We ran PBEsol on NaAgPtBr$_{6}$ (space group P312, No. 149) and found that its B$_{0}$ is 18 GPa. When Au$_{3}$NbSe$_{2}$Te$_{2}$ (space group Cmm2, No. 35) is calculated with r²SCAN, the B$_{0}$ is 33 GPa. When Y$_{3}$AgZn$_{2}$ (space group P4/mmm, No. 123) is calculated with MACE-MPA-0 (machine-learned potential), the B$_{0}$ is 60 GPa. We ran SevenNet-l3i5 (machine-learned potential) on CaBiS$_{2}$Cl (space group C2/m, No. 12) and found that its B$_{0}$ is 24 GPa. We ran PET-OMat-S (machine-learned potential) on HfAuAl (space group F$\bar{4}$3m, No. 216) and found that its B$_{0}$ is 128 GPa. When BaMgSO (space group Cmcm, No. 63) is calculated with CHGNet 0.3.0 (machine-learned potential), the B$_{0}$ is 50 GPa. When ordered Ba$_{0.25}$Ca$_{0.75}$Se (space group P4/mmm, No. 123) is calculated with PBEsol, the B$_{0}$ is 47 GPa. When ilmenite CdSnO3 (space group R-3) is calculated with PBEsol, the B$_{0}$ is 144 GPa. Experiment gives CdSnO3 (phase not stated) a bulk modulus of 185 GPa. When Mg2STe (space group R3m) is calculated with PBEsol, the B$_{0}$ is 44 GPa. When Rb$_{2}$AuAgS$_{2}$ (space group C2/m, No. 12) is calculated with PET-OMAD-S (machine-learned potential), the B$_{0}$ is 15 GPa. When HfTa$_{2}$Al$_{4}$ (space group I4/mmm, No. 139) is calculated with HSE06, the B$_{0}$ is 147 GPa. When GaAl$_{2}$SbAs$_{2}$ (space group Imm2, No. 44) is calculated with PET-OMAD-S (machine-learned potential), the B$_{0}$ is 60 GPa. When CdAlBiS (space group R3m, No. 160) is calculated with LDA, the B$_{0}$ is 53 GPa. We ran PBEsol on Rb$_{3}$SeO$_{4}$H (space group P$\bar{4}$3m, No. 215) and found that its B$_{0}$ is 23 GPa. We ran PET-MAD-S 1.6 (machine-learned potential) on Ba$_{2}$Cd$_{2}$In (space group Immm, No. 71) and found that its B$_{0}$ is 27 GPa. When MnZn$_{3}$Se$_{4}$ (space group P$\bar{4}$3m, No. 215) is calculated with PBEsol, the B$_{0}$ is 33 GPa.